hybrid DFT (HSE06) gives Sn(Ge) in CdGeP₂ chalcopyrite (substitution level 1/8) (remark: doubtful: it includes the strain energy of another functional's geometry) a substitutional energy of 0.1 eV.
DFT-PBEsol predicts that As(O) in layered LiNbO₂ (substitution level 1/16) has a substitutional energy of 6.9 eV.
PET-MAD-S 1.6 (machine-learned potential) predicts that Mo(V) in V₃Ni in Pm3̄n (substitution level 1/24) has a substitutional energy of 0.2 eV.
PET-OMAD-S (machine-learned potential) predicts that Ta(Hf) in HfTiCu₃ in P4/nmm (substitution level 1/8) has a substitutional energy of 0.8 eV.
DFT (r2SCAN) predicts that Sn substituting for Te in TeO3 in R-3c (1 in 8) (remark: doubtful) has a substitutional energy of 1.7 eV.
r2SCAN+SOC gives Ge substituting for Al in Pt7Al in Fm-3m (1 in 4) a substitutional energy of 1.7 eV.
r2SCAN+SOC predicts that Pb(Sb) (site 2 of 3) in Ba₂YPd₃Sb₄ in C222 (substitution level 1/12) (remark: doubtful: it includes the strain energy of another functional's geometry) has a substitutional energy of 0.5 eV.
MACE-MPA-0 (machine-learned potential) gives C substituting for N (next to 5 Hf and 1 Ti) in Hf2TiN3 in P21/m (1 in 12) a substitutional energy of 1.3 eV.
MS-B86bl predicts that Au substituting for Co in TiCoNiAl in F-43m (1 in 8) (remark: doubtful: it includes the strain energy of another functional's geometry) has a substitutional energy of 0.3 eV.
DFT (r2SCAN) predicts that Cd(Zn) (site 1 of 4) in Zn₆SeTe₅ in Pmm2 (substitution level 1/12) has a substitutional energy of 0.1 eV.
DFT-PBEsol gives Zn substituting for In (site 4 of 4) in In4Au3SnBi in P3m1 (1 in 16) a substitutional energy of 0.3 eV.
DFT (LDA) predicts that C substituting for As in Ga3Al3As2Sb4 in Pmm2 (1 in 8) (remark: doubtful: it includes the strain energy of another functional's geometry) has a substitutional energy of 2.2 eV.
DFT (r2SCAN) gives Pt(Cu) in AgCu₂Ga₂ in P4/mbm (substitution level 1/12) a substitutional energy of -1.3 eV.
DFT (r2SCAN) predicts that Cd(Zn) in MgYAu₂Zn₂ in P3̄m1 (substitution level 1/12) has a substitutional energy of 0.4 eV.
DFT (r2SCAN) gives Bi(Sb) in Au₇AgIn₂Sb₂ in I4/mmm (substitution level 1/4) a substitutional energy of 0.1 eV.
DFT-PBEsol gives Zn substituting for In in HfTi2In in P4/mmm (1 in 8) a substitutional energy of 0.3 eV.
DFT (LDA) predicts that Pb substituting for Tl (next to 3 S) in Tl3SCl in C2/m (1 in 18) (remark: doubtful: it includes the strain energy of another functional's geometry) has a substitutional energy of 0.1 eV.
DFT-PBEsol gives Bi substituting for Mg (site 2 of 2) in Mg2SiO4 in P-3m1 (1 in 12) a substitutional energy of 7.5 eV.
MS0 gives W(Nb) (next to 8 Mn and 6 Nb) in Nb₃Mn₂Ru in P4/mmm (substitution level 1/12) (remark: doubtful: it includes the strain energy of another functional's geometry) a substitutional energy of 0.7 eV.
rVV10 predicts that Ca(Sb) in tetradymite-type Sb₂SeTe₂ (substitution level 1/14) (remark: doubtful) has a substitutional energy of -2.7 eV.
DFT-PBEsol gives Ge substituting for In (next to 1 N) in In3AlN2As2 in Cm (1 in 12) a substitutional energy of -0.3 eV.
mBEEF gives Hf(Sb) (6-fold site) in Sb₄Te₃ in R3̄m (substitution level 1/16) (remark: doubtful: it includes the strain energy of another functional's geometry) a substitutional energy of -1.4 eV.
mBEEF predicts that Ta(Ti) (site 2 of 2) in CaTi₃Bi₄ in Fmmm (substitution level 1/12) (remark: doubtful: it includes the strain energy of another functional's geometry) has a substitutional energy of 1.0 eV.
DFT-PBEsol predicts that Cl(Br) in RbKPdBr₄ in Pmmm (substitution level 1/16) has a substitutional energy of -0.2 eV.
r2SCAN+rVV10 predicts that Ge substituting for Sn in Pb5SnS5Se in P3m1 (1 in 4) (remark: doubtful: it includes the strain energy of another functional's geometry) has a substitutional energy of 0.6 eV.
DFT-PBEsol gives Al(Mo) in NbMoSi₂C₄ in P3m1 (substitution level 1/4) a substitutional energy of -1.1 eV.
r2SCAN-L gives Ru(Fe) in FePd₃ in P6₃/mmc (substitution level 1/6) (remark: doubtful: it includes the strain energy of another functional's geometry) a substitutional energy of 1.0 eV.
hybrid DFT (HSE06) gives O(Al) in TiSi2-type RuAl₂ (substitution level 1/16) (remark: doubtful: it includes the strain energy of another functional's geometry) a substitutional energy of 2.5 eV.
PET-OMAD-S (machine-learned potential) gives Tl(In) (11-fold site) in SrAg₆In₄ in P3 (substitution level 1/12) a substitutional energy of 0.4 eV.
DFT (LDA) predicts that Sn(Ge) in LaZrGe in I4/mmm (substitution level 1/10) (remark: doubtful: it includes the strain energy of another functional's geometry) has a substitutional energy of 0.4 eV.
DFT (r2SCAN) gives F substituting for O in AgZn2AlO4 in I-42m (1 in 20) a substitutional energy of -0.1 eV.
BLYP predicts that Al(Zn) in Sr₂ZnNSb in P2₁/m (substitution level 1/8) (remark: doubtful: it includes the strain energy of another functional's geometry) has a substitutional energy of 0.0 eV.